Calculated properties

| formula | space group | case | theory | remark | result |
|---|---|---|---|---|---|
| rhombohedral manganese selenide | R$\bar{3}$m, #166 | neutral V$_\text{Se}$ defect (site 1 of 2), 24-atom cell | AM05 | not the ground state | density of states within about 0.4 eV of the Fermi level 0.840 states/eV per atom; spin polarisation near the Fermi level -11.88 %; net spin moment of the cell 44.52 μB; largest spin moment on one atom 3.818 μB |
| AuBa8N2 | P-1 | - | r2SCAN | - | density of states within about 0.4 eV of the Fermi level 0.842 states/eV per atom |
| hexagonal YV$_6$Sn$_6$ | P6/mmm, #191 | Sb$_\text{Sn}$ defect (6-fold site), 1 in 18 | LDA | - | density of states within about 0.4 eV of the Fermi level 0.689 states/eV per atom |
| trigonal HgSbAs | P3m1, #156 | Ga$_\text{Sb}$ defect, 1 in 9 | r2SCAN | doubtful | density of states within about 0.4 eV of the Fermi level 0.237 states/eV per atom |
| Nb3V3IrAu | R3 | - | HSE06 | - | density of states within about 0.4 eV of the Fermi level 0.768 states/eV per atom; shear modulus (Hill average) 96.51 GPa; Young's modulus (Hill average) 253.2 GPa; highest zone-centre vibration of the computed cell 290.2 cm⁻¹; energy of mixing from V6IrAu and Nb6IrAu in the Pm-3 structure 46.40 meV/atom; Poisson's ratio (Hill average) 0.312 |
| A15 V$_3$Al | - | - | optB88-vdW | - | density of states within about 0.4 eV of the Fermi level 1.500 states/eV per atom; spin polarisation near the Fermi level -3.92 %; largest spin moment on one atom 0.219 μB |
| rock-salt InP | Fm-3m | Pt substituting for In, 1 in 16 | r2SCAN | - | density of states within about 0.4 eV of the Fermi level 0.402 states/eV per atom |
| monoclinic MnCoFe$_2$Pt$_4$Pd$_2$Ni$_2$ | Pm, #6 | - | PBEsol | - | density of states within about 0.4 eV of the Fermi level 1.056 states/eV per atom; spin polarisation near the Fermi level -26.14 %; largest spin moment on one atom 3.152 μB; energy of mixing from MnCoFe6Pd2Ni2 and MnCoPt6Pd2Ni2 in the Pm structure -7.505 meV/atom |
| tetragonal RuCoNiAl$_3$ | P4mm, #99 | Sn$_\text{Al}$ defect (next to 6 Al, 4 Co and 4 Ni), 1 in 12 | r2SCAN | - | density of states within about 0.4 eV of the Fermi level 0.380 states/eV per atom; spin polarisation near the Fermi level 7.18 %; net spin moment of the cell 1.847 μB; largest spin moment on one atom 0.667 μB |
| tetragonal CuAl$_7$ | P4/mmm, #123 | Mn$_\text{Cu}$ defect, 1 in 8 | r2SCAN+rVV10 | - | density of states within about 0.4 eV of the Fermi level 0.354 states/eV per atom; spin polarisation near the Fermi level -2.07 %; largest spin moment on one atom 3.283 μB |
| tetragonal CaPd$_2$Ag$_4$ | I4/mmm, #139 | neutral V$_\text{Pd}$ defect, 28-atom cell | HISS | - | density of states within about 0.4 eV of the Fermi level 0.247 states/eV per atom |
| orthorhombic Zr$_2$Zn$_3$Al$_3$ | Pmmm, #47 | - | HSE06 | - | density of states within about 0.4 eV of the Fermi level 0.242 states/eV per atom |
| Cs2TaBr6 | Fm-3m | neutral Ta interstitial, 36-atom cell | HSE06 | - | density of states within about 0.4 eV of the Fermi level 0.484 states/eV per atom |
| Ruddlesden–Popper Sr$_3$V$_2$O$_7$ | I4/mmm, #139 | As$_\text{O}$ defect (site 2 of 3), 1 in 28 | LDA | - | density of states within about 0.4 eV of the Fermi level 0.342 states/eV per atom; spin polarisation near the Fermi level 10.25 %; net spin moment of the cell 1.518 μB; largest spin moment on one atom 0.462 μB |
| Ni3Sn-type Ti$_3$In | - | - | BEEF-vdW | - | density of states within about 0.4 eV of the Fermi level 1.317 states/eV per atom |
| triclinic LiO$_8$ | P$\bar{1}$, #2 | Mg$_\text{Li}$ defect, 1 in 4 | r2SCAN+D3(BJ) | doubtful: a missing or small moment may come from starting with too little spin, or none | density of states within about 0.4 eV of the Fermi level 0.310 states/eV per atom |